Calculated properties

Formula, Space group, Case, Theory, ΔEf [eV]
cuprorivaite (calcium copper tetrasilicate), -, "neutral vacancy on the O sublattice, 16g position, fractional coordinates 0.01, 0.15, 0.08, O-rich chemical potential", DFT-r2SCAN, 5.24
Y3BiO7, #2, "neutral vacancy on the Bi sublattice, 1b lattice site, (x, y, z) = (0, 0, 0.5), Bi-rich chemical potential limit", DFT-r2SCAN, 8.03
diopside (calcium magnesium disilicate), -, "neutral vacancy on the O sublattice, Wyckoff position 8f (0.14, 0.25, 0.68), in the O-rich limit", DFT-r2SCAN, 6.01
Lu2BiO2, #139, "neutral vacancy on the O sublattice, O-rich limit", DFT-r2SCAN, 6.57
chalcopyrite MgSiAs2, I-42d, "neutral As vacancy, As-rich", DFT-r2SCAN, 3.12
ScAlN2, #26, "neutral vacancy on the Sc sublattice, Sc-rich limit", DFT-r2SCAN, 9.88
Lu3ScO6, #148, "neutral vacancy on the O sublattice, Wyckoff position 18f (0.03, 0.21, 0.4), in the O-rich limit", DFT-r2SCAN, 6.99
V3Co, #223, "neutral vacancy on the Co sublattice, Co-rich limit", DFT-r2SCAN, 3.85
VCoB3, #63, "neutral vacancy on the vanadium sublattice, V-rich limit", DFT-r2SCAN, 2.84
alpha-pentatantalum trisilicide, #140, "neutral vacancy on the Si sublattice, lattice site 4a (0 0 0.25), μ_Si at the Si-rich limit", DFT-r2SCAN, 3.14
AgCrTiS4, I212121, "neutral S vacancy, site 8d at 0.0 0.48 0.51, S-rich", DFT-r2SCAN, 2.10
lead disulfide, #140, "neutral vacancy on the S sublattice, S-rich limit", DFT-r2SCAN, 0.52
Nb2FeNi3, #194, "neutral vacancy on the Fe sublattice, Fe-rich limit", DFT-r2SCAN, 2.24
Ba2Ag2NiO2Se2, #139, "neutral vacancy on the Ag sublattice, Ag-rich limit", DFT-r2SCAN, 0.59
BiSb3Te6, R-3m, "neutral Sb vacancy, Sb-rich", r²SCAN+rVV10, 0.74
Ca2Bi2O5, #14, "neutral vacancy on the Bi sublattice, Bi-rich limit", DFT-r2SCAN, 4.07